compound & symmetry & case & functional & result \\
\hline
K3BaBi4O12 & Im-3m & - & r2SCAN+rVV10 & minimum principal-axis plasma energy ħω_p,min 3.16 eV; second-largest principal plasma energy ħω_p as a fraction of the largest 1; solar absorptance of a flat surface 73 %; daylight transmittance at a film thickness of 200 nm 9 %; localized surface plasmon resonance quality factor −ε$_{1}$/ε$_{2}$ at 555 nm 0.00; optical reflectivity at a wavelength of 555 nm 11 % \\
tetragonal Cu$_{2}$LiS$_{2}$ & I$\bar{4}$2d, #122 & - & r2SCAN meta-GGA & minimum principal-axis plasma energy ħω_p,min 3.89 eV; second-largest principal plasma energy ħω_p as a fraction of the largest 0.99; solar absorptance of a flat surface 51 %; daylight transmittance at a film thickness of 10 nm 90 %; localized surface plasmon resonance quality factor −ε$_{1}$/ε$_{2}$ at 633 nm 0.00; optical reflectivity at a wavelength of 633 nm 0.00 % \\
tetragonal Bi$_{3}$Na & P4/mmm, #123 & - & r2SCAN meta-GGA & minimum principal-axis plasma energy ħω_p,min 4.90 eV; second-largest principal plasma energy ħω_p as a fraction of the largest 1; solar absorptance of a flat surface 12 %; daylight transmittance at a film thickness of 10 nm 26 %; localized surface plasmon resonance quality factor −ε$_{1}$/ε$_{2}$ at 633 nm 2.15; optical reflectivity at a wavelength of 633 nm 91 % \\
cubic Cu$_{3}$BS$_{4}$ & P$\bar{4}$3m, #215 & - & r2SCAN meta-GGA & minimum principal-axis plasma energy ħω_p,min 3.13 eV; second-largest principal plasma energy ħω_p as a fraction of the largest 1; solar absorptance of a flat surface 57 %; daylight transmittance at a film thickness of 200 nm 7 %; localized surface plasmon resonance quality factor −ε$_{1}$/ε$_{2}$ at 555 nm 0.00; optical reflectivity at a wavelength of 555 nm 16 % \\
tetragonal Zn$_{3}$Cu$_{2}$Li$_{19}$Si$_{8}$ & P$\bar{4}$, #81 & - & r2SCAN meta-GGA & minimum principal-axis plasma energy ħω_p,min 4.52 eV; second-largest principal plasma energy ħω_p as a fraction of the largest 0.98; solar absorptance of a flat surface 42 %; daylight transmittance at a film thickness of 10 nm 79 %; localized surface plasmon resonance quality factor −ε$_{1}$/ε$_{2}$ at 633 nm 0.00; optical reflectivity at a wavelength of 633 nm 5 % \\
triclinic K$_{3}$Ge & P1, #1 & wavelength: 555, thickness: 200 & r2SCAN meta-GGA & minimum principal-axis plasma energy ħω_p,min 1.41 eV; second-largest principal plasma energy ħω_p as a fraction of the largest 0.69; transparency bandwidth above the lowest plasmon energy 0.00 eV; optical reflectivity at a wavelength of 555 nm 19 %; localized surface plasmon resonance quality factor −ε$_{1}$/ε$_{2}$ at 555 nm 0.00; CIELAB L* 50 \\
tetragonal YLaB$_{4}$C$_{4}$ & P4/mbm, #127 & - & r2SCAN meta-GGA & minimum principal-axis plasma energy ħω_p,min 4.06 eV; second-largest principal plasma energy ħω_p as a fraction of the largest 1; solar absorptance of a flat surface 52 %; daylight transmittance at a film thickness of 10 nm 63 %; localized surface plasmon resonance quality factor −ε$_{1}$/ε$_{2}$ at 633 nm 0.00; optical reflectivity at a wavelength of 633 nm 29 % \\
orthorhombic Ga$_{10}$MgLiO$_{16}$ & C222$_{1}$, #20 & wavelength: 633, thickness: 10 & r2SCAN meta-GGA & minimum principal-axis plasma energy ħω_p,min 2.54 eV; second-largest principal plasma energy ħω_p as a fraction of the largest 0.94; transparency bandwidth above the lowest plasmon energy 4.28 eV; optical reflectivity at a wavelength of 633 nm 2 %; localized surface plasmon resonance quality factor −ε$_{1}$/ε$_{2}$ at 633 nm 0.00; CIELAB L* 23 \\